Compound & Space group & Theory & Average interband ε₂ between 800 and 2500 nm \\
\hline
Mn$_{5}$Si & P4/mmm, No. 123 & DFT (r2SCAN) & 30 \\
Pd$_{8}$Sn$_{2}$B & Immm, No. 71 & DFT (r2SCAN) & 35 \\
ScRh$_{4}$Al$_{3}$ & P4/mmm, No. 123 & DFT (r2SCAN) & 22 \\
CaTi$_{2}$Ir$_{2}$ & I4/mmm, No. 139 & DFT (r2SCAN) & 22 \\
Pd5TlSe & P4/mmm & DFT (r2SCAN) & 35 \\
BaMg5Sn2 & Immm & DFT (r2SCAN) & 24 \\
Au4Al & Cmmm & DFT (r2SCAN) & 43 \\
VNiRuGe & I$\bar{4}$m2, No. 119 & DFT (r2SCAN) & 44 \\
CoTe2 & P63mc & r²SCAN+rVV10 & 25 \\
Pd$_{5}$ZnSb & P4/mmm, No. 123 & DFT (r2SCAN) & 31 \\
Sr$_{3}$Ag$_{2}$Bi$_{3}$ & Cmcm, No. 63 & r²SCAN+rVV10 & 9.6 \\
Ba2Pd2Ag15 & R-3m & DFT (r2SCAN) & 39 \\
Ba3Sb2F & Cmcm & r²SCAN+rVV10 & 3.8 \\
hcp Pt & P63/mmc & DFT (r2SCAN) & 50 \\
Au$_{5}$Si & P1, No. 1 & DFT (r2SCAN) & 44 \\
Ag$_{7}$Au$_{3}$Sn & P3m1, No. 156 & DFT (r2SCAN) & 53 \\
TiCrB4 & P6/mmm & DFT (r2SCAN) & 37 \\
Mg$_{2}$InGe & P2$_{1}$/m, No. 11 & DFT (r2SCAN) & 33 \\
ScTe$_{5}$ & Cm, No. 8 & r²SCAN+rVV10 & 11 \\
Sr3PtAl3Ge2 & P-62m & DFT (r2SCAN) & 19 \\
NbMnSi & P4/nmm & DFT (r2SCAN) & 38 \\
BaCaGa2 & Cmcm & DFT (r2SCAN) & 21 \\
Y$_{2}$PtSb & Amm2, No. 38 & r²SCAN+rVV10 & 14 \\
Pd$_{4}$Au$_{4}$Zn & I4/mmm, No. 139 & DFT (r2SCAN) & 24 \\
MgHfZnSn & Pmmm, No. 47 & DFT (r2SCAN) & 19 \\
Zr$_{2}$Ir$_{2}$Ge & C2/c, No. 15 & DFT (r2SCAN) & 43 \\
Pd$_{12}$Sn$_{3}$Ge & P4/mmm, No. 123 & DFT (r2SCAN) & 48 \\
Ba3Au2Ge2 & Immm & DFT (r2SCAN) & 18 \\
Zr$_{4}$CoBi & P2$_{1}$/m, No. 11 & DFT (r2SCAN) & 33 \\
Y$_{2}$Pd$_{3}$Au$_{2}$ & C2/m, No. 12 & DFT (r2SCAN) & 29 \\
Pt8Cu2Sn & C2/m & DFT (r2SCAN) & 66 \\
Rh$_{5}$Ir$_{6}$Zn & Immm, No. 71 & DFT (r2SCAN) & 121 \\